Calculated properties

Compound, Symmetry, Case, Theory, Result
B1 C1 Sc6 Sn2, "Fm-3m, #225", -, GGA-PBEsol, density of states within about 0.4 eV of the Fermi level 0.360 states/eV per atom; shear modulus (Hill average) 80.99 GPa; Young's modulus (Hill average) 190.9 GPa; highest zone-centre vibration of the computed cell 558.3 cm⁻¹; energy of mixing from Sc3BSn and Sc3CSn in the Pm-3m structure -6.756 meV/atom; Poisson's ratio (Hill average) 0.179
C1 Hf2 N2 Ti6 Zr1, "Cm, #8", -, GGA-PBEsol, density of states within about 0.4 eV of the Fermi level 0.676 states/eV per atom; shear modulus (Hill average) 87.65 GPa; Young's modulus (Hill average) 219.6 GPa; highest zone-centre vibration of the computed cell 682.1 cm⁻¹; energy of mixing from Zr3Ti6CN2 and Hf3Ti6CN2 in the C2/m structure 1.234 meV/atom; Poisson's ratio (Hill average) 0.253
LaCo3B2, P6/mmm, -, PBEsol+SOC, density of states within about 0.4 eV of the Fermi level 0.623 states/eV per atom
Pb4 Si3 Sn1, "Amm2, #38", -, GGA-PBEsol, density of states within about 0.4 eV of the Fermi level 0.388 states/eV per atom; highest zone-centre vibration of the computed cell 446.2 cm⁻¹
TiNb5W2Al4, I4mm, +1.2% shear strain between [110] and [001], HSE06 hybrid DFT, density of states within about 0.4 eV of the Fermi level 0.527 states/eV per atom; energy relative to the unstrained cell 0.500 meV/atom; shear stress 0.858 GPa
Cu1 Ga1 La1, "Imm2, #44", -, HISS, density of states within about 0.4 eV of the Fermi level 0.399 states/eV per atom
Ge1 Nb2 Si7 W2, "I4mm, #107", -, r2SCAN meta-GGA, density of states within about 0.4 eV of the Fermi level 0.228 states/eV per atom
BaYAg2, P4/mmm, -, HSE06 hybrid DFT, density of states within about 0.4 eV of the Fermi level 0.704 states/eV per atom
In2 La1 Sc4 Te4 Y1, "I4mm, #107", -, r2SCAN+rVV10, density of states within about 0.4 eV of the Fermi level 0.843 states/eV per atom
Zr2InAl, P4/mmm, -, vdW-DF-cx, density of states within about 0.4 eV of the Fermi level 0.664 states/eV per atom
Ag5 Pt1, "Pmmm, #47", -, r2SCAN+rVV10, density of states within about 0.4 eV of the Fermi level 0.290 states/eV per atom
TiTeSe, Cm, -, HSE06+D3(BJ), density of states within about 0.4 eV of the Fermi level 0.257 states/eV per atom; energy of mixing from TiTe2 and TiSe2 in the P-3m1 structure 16.18 meV/atom